First-principles data

1. wurtzite AlN (space group P63mc), Zn on Al's site, charge +1, spin 1, about Cs symmetry, nucleus: Al with 4 N at 1.87 to 1.91 Å, 1.91 Å from the atom with the most spin, mean of 3 alike: r2SCAN on HSE06 geometries quadrupole coupling constant C_Q(²⁷Al) 4.16 MHz, local spin population from Voronoi analysis -0.002 electrons
2. hydroxylated monoclinic HfO2(-111), with 2.3 terminal OH, 2.3 bridging OH and 2.3 H2O per nm², reaction O-H* + HfCl4 → O-HfCl3* + HCl (first ligand exchange), 1.31 nm² cell: r2SCAN+rVV10 (remark: other bonds change too) new Hf-O bond length in the product 2.05 Å
3. non-crystalline In-Zn oxide of metal composition In:Zn = 1:5, O atom (bonded to 4 Zn; 3.88 Å from the defect) at an O vacancy (charge 0; the missing O was bonded to 1 In and 3 Zn; nearest metals Zn at 1.6 Å, Zn at 2.1 Å, Zn at 2.3 Å, In at 2.6 Å and Zn at 3.3 Å): r2SCAN (remark: such values missed their lab check; a learned potential made the glass) ¹⁷O quadrupole coupling constant (C_Q) -2.94 MHz, asymmetry parameter of the nuclear quadrupole interaction 0.59
4. BAs (space group F-43m), under a constant hydrostatic pressure of 4 GPa, in tension along [111], other stresses relaxed, stress and strain counted from the hydrostatic state: r2SCAN volumetric strain at a tensile strain of 1% 0.8 %, volumetric strain at a tensile strain of 2.5% 2.0 %, volumetric strain at a tensile strain of 5% 4.1 %, volumetric strain at a tensile strain of 7.5% 6.2 %, volumetric strain at a tensile strain of 10% 8.4 %, volumetric strain at a tensile strain of 12.5% 10.7 %
5. adsorbate-free cubic-phase TaN(100) with structural distortion, C atom (bonded to 3 H and N; one of 6 alike) of intact adsorbed ZrCp(NMe2)3, coverage 0.65 × 10¹⁴ cm⁻²: r2SCAN on r2SCAN+rVV10 geometries (remark: the thin slab distorts; the surface is metastable, as it has a lower form) atoms-in-molecules (AIM) charge on C in the ground state 0.36 e, Bader charge of C with the core hole (hole charge included) -0.81 e, ΔN_Bader of the adsorbate (core-hole state minus ground state, overestimates charge transfer) 0.62, spread of the C 1s initial-state shifts across like atoms (highest minus lowest) 0.48 eV
6. transition state of the gas-phase ligand exchange Ir(acac)(cod) + TiCl4 → Ir(cod)Cl + Ti(acac)Cl3, singlet path, step 1 of 2; acac: acetylacetonate, cod: 1,5-cyclooctadiene: ωB97X-D3(BJ) Ir-O bond length (bond that breaks during the reaction) 2.11 Å, Mayer bond order for the iridium–oxygen bond that undergoes cleavage in the reaction 0.34, Ti-Cl bond length (bond that breaks during the reaction) 2.32 Å, Mayer bond order for the titanium–chlorine bond that undergoes cleavage in the reaction 0.85, Ir–Cl distance (bond formed in the reaction) 2.51 Å, bond order (Mayer) of the Ir–Cl bond formed on going from reactants to products 0.32
7. reaction [Bi(C2O4)(H2O)6]⁺ + C2O4²⁻ ⇌ [Bi(C2O4)2(H2O)3]⁻ + 3 H2O in aqueous solution, ligand, in any protonation state: oxalate: ωB97M-V/SMD//B3LYP-D4 with no outer waters (remark: this method missed its lab check; the method's mean absolute error on like measurements is 9.3 log units) log10 K_assoc at T = 25 °C 15.9, standard Gibbs free energy of reaction at 25 °C -91.0 kJ mol⁻¹
8. tetragonal MoSi2 (space group I4/mmm), decohesion at a (001) layer of arsenic atoms substituting for silicon, C11b structure, 2.44 As per nm² or 1 per 4 primitive cells of the plane, charge-neutral cell, cleaved between atomic planes 1.33 Å apart, Si-terminated on both sides: r2SCAN+rVV10 on r2SCAN geometries (remark: not checked against measurements) change in rigid work of separation per As atom relative to the pure crystal -1.57 eV, critical stress σ_c for rigid cleavage, estimated at the r²SCAN peak-stress opening 33.8 GPa, peak traction change Δσ_max/σ_max,0 relative to the pure crystal (estimated at the r²SCAN peak opening) -6.9 %
9. non-crystalline In-Zn oxide of metal composition In:Zn = 2:1, O atom (bonded to 3 In and 1 Zn; 3.57 Å from the defect) at interstitial H (charge -1; as a hydroxyl; nearest metals Zn at 2.5 Å, In at 2.6 Å, In at 2.6 Å, Zn at 2.7 Å and In at 2.9 Å): r2SCAN (remark: such values missed their lab check; a learned potential made the glass; it may ionize in a larger cell; metals trap two of the electrons, and in HSE06 such forms are almost never as stable as charge +1; includes a lasting rearrangement of the glass) ¹⁷O quadrupole coupling constant (C_Q) 1.13 MHz, asymmetry parameter of the nuclear quadrupole interaction 0.52
10. wurtzite BeO (space group P63mc), Ta at an interstitial site: r2SCAN (remark: this charge state isn't settled) minimum Ta–O interatomic distance in charge state +5 1.87 Å, minimum Ta–O interatomic distance in charge state 0 2.01 Å, minimum Ta–O interatomic distance in charge state -1 1.85 Å, minimum Ta–O interatomic distance in charge state -2 1.97 Å, minimum Ta–O interatomic distance in charge state -3 2.09 Å, minimum Ta–Be interatomic distance in charge state -5 1.93 Å
11. theta-Al2O3, Hf–Hf complex (Hf_{Al}–Hf_{Al}), charge +1, spin 1/2, on the Al site with 6 O at a mean 1.93 Å and the Al site with 6 O at a mean 1.93 Å, about Cs symmetry, nucleus: Al with 4 O at 1.74 to 1.75 Å, 3.31 Å from the atom with the most spin: r2SCAN on HSE06 geometries (remark: the isotropic part lacks core polarization) isotropic ²⁷Al HFCC 10.8 MHz, ²⁷Al anisotropic hyperfine constant b (A∥ = a + 2b) 0.87 MHz
12. non-crystalline Ga-Zn oxide of metal composition Ga:Zn = 1:5, Zn atom (bonded to 4 O; 3.39 Å from the defect) at an O vacancy (charge 0; the missing O was bonded to 1 Ga and 3 Zn; nearest metals Ga at 1.4 Å, Zn at 1.7 Å, Zn at 2.0 Å, Zn at 2.3 Å and Zn at 3.4 Å): LAK on r2SCAN geometries (remark: such values missed their lab check; a learned potential made the glass) ⁶⁷Zn quadrupolar coupling constant C_Q -11.2 MHz
13. bond-breaking step that turns adsorbed SiHI2 into adsorbed SiI2 plus hydrogen adatom on Si/Ti-terminated Ti5Si3(0001): r2SCAN+rVV10//rev-vdW-DF2 (remark: not checked against measurements; run without spin, with rev-vdW-DF2's change with spin added; the program warned about an electronic state) reaction energy relative to isolated adsorbed species, without coadsorbate interactions -0.94 eV
14. SiH2I2 adsorbed on the Si-terminated C54-TiSi2(111) surface precovered with 8.8 Si atoms/nm², supercell area of 1.36 nm²: rev-vdW-DF2 I–Si bond distance in the adsorbate 2.46 Å, Si–H bond distance in the adsorbate 1.49 Å
15. N2H4* dissociation to NH2NH* + H* on CH2CHCHCH2/Mo(110) with 1.8 CH2CHCHCH2 species/nm², supercell area of 1.12 nm²: optB88-vdW//rev-vdW-DF2 (remark: the same calculation in rev-vdW-DF2 missed its lab check on clean surfaces' barriers; the layer has a lower arrangement that the search missed; any barrier to entering the layer is left out) transition-state energy referenced to the vapour-phase reactant -0.86 eV
16. amorphous In-Ga-Zn oxide (In:Ga:Zn = 1:4:1), O atom (neighbours Ga at 1.91 Å (which has 3 O), In at 2.10 Å (5 O), In at 2.14 Å (6 O); 2.6 Å from the defect) at an O vacancy with one H 2.2 Å away (charge 0; as H on metal; the missing O was bonded to 3 Ga; the metals nearest to the vacant site are Ga at 1.6 Å, Ga at 1.7 Å, Ga at 2.4 Å, Ga at 3.7 Å and Ga at 3.7 Å): r2SCAN (remark: a learned potential made the glass; this form is never the stable one in HSE06) local s spin magnetization inside the PAW sphere 0.000 electrons, p component of the local spin magnetization in the PAW sphere 0.018 electrons
17. cubic MgZn7Se8 (space group F-43m), Mo at an interstitial site, atomically ordered alloy: G0W0@r2SCAN + r2SCAN relaxation energies (remark: a lower state may be missing; less sure for a partly filled d or f shell; the host's gap may be too narrow; a doubtful quasiparticle; not converged with the cell's size; not checked against measurements) (1+/0) charge transition level above the VBM 2.49 eV
18. Sn(NMe2)4 adsorbed on GaN(0001), with NH2 on three in four of the top Ga atoms and NH3 on the rest, coverage 0.95 per nm², intact: r2SCAN+rVV10 (remark: not checked against measurements; the slab has an unscreened polarization field) electronic adsorption energy ΔE_ads, exothermic negative -0.74 eV
19. the second transition state in the aqueous oxidation of the Si-H bond of SiH(NH2)2-H (a cluster model of hydrogen-rich nitride or polysilazane) by HO2⁻, 3 further explicit waters, etchant at 1 mol/L, multistep oxidation; at this point: H transfer: B3LYP-D4/C-PCM Si-H bond distance (bond to the leaving group) 1.503 Å, imag. freq. (abs. value) 521 1/cm
20. a-InGaZnO (In:Ga:Zn = 3:1:2), In atom (bonded to 6 O; 3.99 Å from the defect) at interstitial H (charge -1; as H on metal; nearest metals Zn at 1.6 Å, Zn at 1.8 Å, Zn at 3.0 Å, Zn at 3.6 Å and Ga at 3.7 Å): HSE06 on r2SCAN geometries (remark: such values missed their lab check, which had only other elements; a learned potential made the glass; usually not the lowest form at this charge; includes a lasting rearrangement of the glass) indium-115 quadrupolar coupling C_Q -334 MHz
21. GaAs (space group F-43m) doped with 6.9×10²⁰ cm⁻³ Ca occupying 3.12% of the Ga sublattice, non-SOC calculation, ordered array of neutral impurities, host at its undoped r2SCAN lattice constants: LAK on r2SCAN geometries (remark: not checked against measurements) E_V(doped) − E_V(undoped) with the host cores aligned 0.068 eV, unfolded weight at the valence band edge E_v 90 %, Ca character at the top of the valence band 2.9 %, energy shift of the bottom of the conduction band on doping, with the cores of the host atoms lined up 0.032 eV, spectral weight P_Km(k) of the conduction band edge state 88 %, percentage contribution of calcium to the conduction band minimum (CBM) 0.0 %
22. reaction 2 Mo(CO)6(g) + 3/2 (CH3)2NNH2(g) → Mo2N(s) + 3/2 HN(CH3)2(g) + 12 CO(g) + 1/2 NH3(g): RPBE//rev-vdW-DF2 (remark: this method missed its lab check, putting depositions too far uphill) electronic reaction energy ΔE_r 6.88 eV, Gibbs free energy of reaction at 200 °C and 1 bar partial pressure of each gas -1.11 eV, Gibbs free energy of reaction at 300 °C and 1 bar partial pressure of each gas -2.63 eV, Gibbs free energy of reaction at 400 °C and 1 bar partial pressure of each gas -4.12 eV
23. clean Ru(0001), surface Ru atom (bonded to 9 Ru, and to 2 C of the adsorbate; 0.1 Å above the adsorbate-free surface's top heavy atom; one of 2 alike) beside intact adsorbed (benzene)(1,3-cyclohexadiene)ruthenium, coverage 0.99 × 10¹⁴ cm⁻²: r2SCAN+rVV10 (remark: partly dissociated, with a bond stretched by over 18%) Ru-Ru bond length (min) 2.61 Å, longest Ru–Ru bond length 2.79 Å, shortest Ru–C bond length to the adsorbate 2.23 Å, Ru-C bond length to adsorbate (max) 2.27 Å
24. clean germanium (100) surface with p(2×2) dimer buckling, band of the rock of CH3 bonded to N (mixed with the rock of CH3 bonded to C; the lower in wavenumber of 2 such; 4 modes per cell) at the reacting site after the step Hf(NEtMe)4 → Hf(NEtMe)3* + NEtMe*, 1.3 nm² surface cell: rev-vdW-DF2 (remark: the product may have lower forms) intensity-weighted mean harmonic frequency 1088 1/cm